Simulation summary

tetragonal PbSrTi$_2$O$_6$ [P4mm] by PBE+U -> cell volume per atom 12 Å³/atom
monoclinic AlGaP$_2$S$_8$ [C2] by MACE-MPA-0+D3(BJ) (machine-learned potential) -> E$_{form}$ -0.6 eV atom⁻¹
cubic BaSrV$_2$O$_6$ [Fm-3m] by PBEsol -> E$_{form}$ -2.8 eV atom⁻¹
WP2 [Cmc21] by PBEsol -> maximum first-shell P–neighbour separation r$_{max}$ 2.160 Å
monoclinic AuCu$_3$Sn$_4$ [C2/m] by PBEsol -> cell volume per atom 19 Å³/atom
orthorhombic Sn$_2$SrTi$_3$O$_9$ [Cmmm], under 4 GPa pressure by PBE -> cell volume per atom 12 Å³/atom
monoclinic Pb$_6$S$_5$Se [P2/m] by r2SCAN (remark: doubtful) -> conduction-band effective mass 0.18 m₀
CsGeI2Br [Pmmm], +0.8% biaxial strain in the (001) plane by SevenNet-0 (machine-learned potential) -> cell volume per atom 41 Å³/atom